Computed values

LDA gives PtGa2S4 [C2/m] an electronic DOS in a window of about ±0.4 eV centered on the Fermi energy of 0.452 states/eV per atom.

PBEsol gives hexagonal YHfB$_4$ [P6/mmm, No. 191] (SL with (m, n) = (2, 2)) an electronic DOS in a window of about ±0.4 eV centered on the Fermi energy of 0.232 states/eV per atom.

r2SCAN predicts that Mg2HfZr3In6 [I4mm] (at 3 GPa) has an electronic DOS in a window of about ±0.4 eV centered on the Fermi energy of 0.475 states/eV per atom.

HSE06 predicts that RbTaF3 [Pm-3m] (remark: doubtful: a missing or small moment may come from starting with too little spin, or none) has an electronic DOS in a window of about ±0.4 eV centered on the Fermi energy of 0.796 states/eV per atom.

r2SCAN predicts that rhombohedral Sr$_3$CaPt$_6$Zn$_2$ [R3m, No. 160] has an electronic DOS in a window of about ±0.4 eV centered on the Fermi energy of 0.331 states/eV per atom, a largest normal-mode wavenumber at the simulation cell's Brillouin-zone center of 211.8 cm^-1 and an energy of mixing ΔE$_{mix}$ (reference states: Ca$_2$Pt$_3$Zn and Sr$_2$Pt$_3$Zn, both in space group R$\bar{3}$m) of 4.527 meV per atom.

r²SCAN+SOC gives monoclinic BaCa$_3$Zn$_4$Ge$_4$ [C2/m, No. 12] (-2.4% [001] uniaxial strain) an electronic DOS in a window of about ±0.4 eV centered on the Fermi energy of 0.202 states/eV per atom, a strain energy per atom of 5.690 meV per atom and a stress along the uniaxial loading direction (positive for tension) of -3.253 GPa.

r²SCAN+rVV10 gives orthorhombic WReSSe$_3$ [Pmn2$_1$, No. 31] an electronic DOS in a window of about ±0.4 eV centered on the Fermi energy of 0.360 states/eV per atom.

SCAN+rVV10 gives hcp Al [P63/mmc] an electronic DOS in a window of about ±0.4 eV centered on the Fermi energy of 0.399 states/eV per atom.

PBEsol predicts that tetragonal Mn$_3$PtN [P$\bar{4}$m2, No. 115] has an electronic DOS in a window of about ±0.4 eV centered on the Fermi energy of 0.812 states/eV per atom, a G$_H$ of 105.5 GPa, a modulus of elasticity (Hill average) of 265.0 GPa, an elastic stiffness constant C$_{11}$ of 350.5 GPa, an elastic stiffness constant C$_{12}$ of 80.88 GPa and an elastic stiffness constant C$_{13}$ of 104.7 GPa.

rMS-RPBEl gives trigonal Ti$_2$MoAlC$_2$ [P3m1, No. 156] an electronic DOS in a window of about ±0.4 eV centered on the Fermi energy of 0.361 states/eV per atom.

PBEsol predicts that tetragonal La$_4$Y$_4$Bi$_3$Sb [I4mm, No. 107] has an electronic DOS in a window of about ±0.4 eV centered on the Fermi energy of 1.116 states/eV per atom, a largest normal-mode wavenumber at the simulation cell's Brillouin-zone center of 174.5 cm^-1 and an energy of mixing ΔE$_{mix}$ (reference states: LaYBi and LaYSb, both in space group P4/nmm) of 1.169 meV per atom.

PBEsol gives hexagonal GdCo$_3$B$_2$ [P6/mmm, No. 191] an electronic DOS in a window of about ±0.4 eV centered on the Fermi energy of 0.635 states/eV per atom, a spin polarization P close to the Fermi level of 4.45 % and a largest single-site spin moment (m$_{max}$) of 6.959 μB.

LDA gives rhombohedral W$_3$Ta [R$\bar{3}$m, No. 166] an electronic DOS in a window of about ±0.4 eV centered on the Fermi energy of 0.407 states/eV per atom.

r2SCAN predicts that monoclinic Si$_5$C$_3$SnGe [Cm, No. 8] has an electronic DOS in a window of about ±0.4 eV centered on the Fermi energy of 0.202 states/eV per atom, a G$_H$ of 82.32 GPa, a modulus of elasticity (Hill average) of 199.8 GPa, a largest normal-mode wavenumber at the simulation cell's Brillouin-zone center of 819.0 cm^-1, an isotropic Poisson ratio (VRH) of 0.214 and a polycrystalline longitudinal elastic wave velocity v$_l$ of 7.235 km s⁻¹.

mTASK gives Au8SeF6 [R-3] (on the lattice of Au8SF6) an electronic DOS in a window of about ±0.4 eV centered on the Fermi energy of 0.126 states/eV per atom.

HSE06 predicts that hexagonal AlB$_2$ [P6/mmm, No. 191] has an electronic DOS in a window of about ±0.4 eV centered on the Fermi energy of 0.105 states/eV per atom.

r²SCAN+SOC predicts that orthorhombic Hf$_4$SeS [Amm2, No. 38] has an electronic DOS in a window of about ±0.4 eV centered on the Fermi energy of 0.432 states/eV per atom.

LDA gives orthorhombic Ca$_2$Co$_4$B$_4$ON [Cmmm, No. 65] (+2.4% [100] uniaxial strain) an electronic DOS in a window of about ±0.4 eV centered on the Fermi energy of 0.558 states/eV per atom.

PBEsol gives orthorhombic Sm$_6$Zn$_2$CuAl$_3$ [Cmmm, No. 65] an electronic DOS in a window of about ±0.4 eV centered on the Fermi energy of 3.749 states/eV per atom, a spin polarization P close to the Fermi level of 83.52 %, a largest single-site spin moment (m$_{max}$) of 5.621 μB and an energy of mixing ΔE$_{mix}$ (reference states: Sm$_2$ZnAl and Sm$_2$CuAl, both in space group P4/mmm) of 3.764 meV per atom.

MS2 gives AgMgZn4 [P-6] an electronic DOS in a window of about ±0.4 eV centered on the Fermi energy of 0.220 states/eV per atom.

LDA predicts that ZrTi7N4 [Imm2] has an electronic DOS in a window of about ±0.4 eV centered on the Fermi energy of 0.546 states/eV per atom.

PBEsol gives tetragonal Al$_2$CTe [P$\bar{4}$m2, No. 115] an electronic DOS in a window of about ±0.4 eV centered on the Fermi energy of 0.191 states/eV per atom and a largest normal-mode wavenumber at the simulation cell's Brillouin-zone center of 648.6 cm^-1.

rMS-RPBEl predicts that Y6AlGaSe4 [C2/m] has an electronic DOS in a window of about ±0.4 eV centered on the Fermi energy of 0.254 states/eV per atom.

LDA gives tetragonal CoNi$_3$Ga$_4$Ge$_4$ [I$\bar{4}$2m, No. 121] an electronic DOS in a window of about ±0.4 eV centered on the Fermi energy of 0.500 states/eV per atom.

r2SCAN gives Ga3Al3N5As [P3m1] an electronic DOS in a window of about ±0.4 eV centered on the Fermi energy of 0.090 states/eV per atom.

OFR2 gives tetragonal Y$_2$Hf$_2$RuIr$_3$ [I4mm, No. 107] an electronic DOS in a window of about ±0.4 eV centered on the Fermi energy of 0.469 states/eV per atom.

r2SCAN predicts that Ni3O8 [R-3] (remark: not the ground state) has an electronic DOS in a window of about ±0.4 eV centered on the Fermi energy of 0.280 states/eV per atom, a spin polarization P close to the Fermi level of 90.29 % and a largest single-site spin moment (m$_{max}$) of 1.300 μB.

PBEsol predicts that Ga4Al3NSb6 [R3m] has an electronic DOS in a window of about ±0.4 eV centered on the Fermi energy of 0.105 states/eV per atom.

r²SCAN+rVV10 gives rhombohedral Ge$_3$Bi$_2$S$_6$ [R3m, No. 160] an electronic DOS in a window of about ±0.4 eV centered on the Fermi energy of 0.175 states/eV per atom.

LDA gives tetragonal Sc$_3$Co$_2$Zn [P4/mmm, No. 123] an electronic DOS in a window of about ±0.4 eV centered on the Fermi energy of 0.662 states/eV per atom and a largest single-site spin moment (m$_{max}$) of 0.000 μB.

r²SCAN+rVV10 gives MgNi2AuN [P4/mmm, No. 123] an electronic DOS in a window of about ±0.4 eV centered on the Fermi energy of 0.599 states/eV per atom.

r2SCAN predicts that monoclinic Ca$_2$Co$_2$BSi [C2/m, No. 12] has an electronic DOS in a window of about ±0.4 eV centered on the Fermi energy of 0.527 states/eV per atom and a largest normal-mode wavenumber at the simulation cell's Brillouin-zone center of 830.6 cm^-1.